ordered MgAl₀.₅In₀.₅ (space group P2/m) was studied in LDA, where its density of states within about 0.4 eV of the Fermi level equals 0.392 states/eV per atom and its energy of mixing from MgAl and MgIn in the R-3m structure equals 21.11 meV/atom. Substitutional gold on the platinum site (AuPt) in HfPtSi₂ (space group Pmc2₁) (-1.2% biaxial strain in the (010) plane (indexed on the ordered cell), 25% Au doping) was studied in LDA (remark: doubtful: the average over energy may be far from the value at the Fermi level itself, and can even change the other way), where its density of states within about 0.4 eV of the Fermi level equals 0.476 states/eV per atom. A neutral missing magnesium atom (VMg) (next to 2 In and 10 Mg) in Mg₅In (space group P6̄2m) (supercell size: 36 atoms) was studied in LAK, where its density of states within about 0.4 eV of the Fermi level equals 0.337 states/eV per atom. Within PBE, substitutional boron on the nitrogen site (BN) in Zr₂CN (space group P4/mmm) (substituted fraction x = 1/8) is found to have a density of states within about 0.4 eV of the Fermi level of 0.223 states/eV per atom.